First-principles data

With r2SCAN+rVV10, we obtain for Sn6AuCu3 in R-3m a density of states N(E) averaged over approximately EF ± 0.2 eV of 0.383 states/eV per atom.